Calculated properties

TiTaC2 in P2/m, +1.5% uniaxial strain along [001]
functional: DFT-r2SCAN
lattice constant a: 5.374 Å
lattice constant b: 3.108 Å
lattice constant c: 7.745 Å
density: 9.737 g/cm³
mean distance to the nearest neighbour: 2.183 Å
shortest distance from Ti to its first shell of neighbours: 2.171 Å

Sn2S3Te in No. 166
functional: DFT-PBEsol
lattice constant a: 7.725 Å
lattice constant c: 17.76 Å
density: 5.005 g/cm³
mean distance to the nearest neighbour: 2.639 Å
shortest distance from S to its first shell of neighbours: 2.583 Å
longest distance from S to its first shell of neighbours: 2.600 Å

CaPb2Zr3O9 in P4mm, -1.5% biaxial strain in the (001) plane
functional: DFT-PBEsol
lattice constant a: 4.027 Å
lattice constant c: 13.09 Å
density: 6.824 g/cm³
mean distance to the nearest neighbour: 2.103 Å
shortest distance from Ca to its first shell of neighbours: 2.378 Å
longest distance from Ca to its first shell of neighbours: 2.378 Å

Mg3Ag13 in No. 99, (001) plane strained biaxially by -2%
functional: DFT-PBEsol
lattice constant a: 3.987 Å
lattice constant c: 16.70 Å
density: 9.227 g/cm³
mean distance to the nearest neighbour: 2.820 Å
shortest distance from Mg to its first shell of neighbours: 2.819 Å
longest distance from Mg to its first shell of neighbours: 2.916 Å

Al2B2N3Sb in No. 38, external pressure of 2 GPa
functional: DFT-PBEsol
lattice constant a: 2.907 Å
lattice constant b: 7.600 Å
lattice constant c: 10.00 Å
density: 3.599 g/cm³
mean distance to the nearest neighbour: 1.653 Å
shortest distance from B to its first shell of neighbours: 1.431 Å

RuCo2PtAl4 in No. 65, (001) plane strained biaxially by -1%
functional: DFT-PBEsol
lattice constant a: 5.724 Å
lattice constant b: 11.39 Å
lattice constant c: 3.029 Å
density: 8.776 g/cm³
mean distance to the nearest neighbour: 2.502 Å
shortest distance from Ru to its first shell of neighbours: 2.542 Å

AsNbTe4 in No. 65, external pressure of 0.5 GPa
functional: DFT-PBE
lattice constant a: 9.670 Å
lattice constant b: 9.766 Å
lattice constant c: 3.933 Å
density: 6.064 g/cm³
mean distance to the nearest neighbour: 2.790 Å
mean distance from the Nb site to its 6 nearest neighbours: 2.778 Å

K2AuF4 in C2/m, started as C2/m
functional: DFT-PBE
lattice constant a: 12.40 Å
lattice constant b: 3.635 Å
density: 4.505 g/cm³
mean distance to the nearest neighbour: 2.360 Å
β of the conventional cell: 120.5 °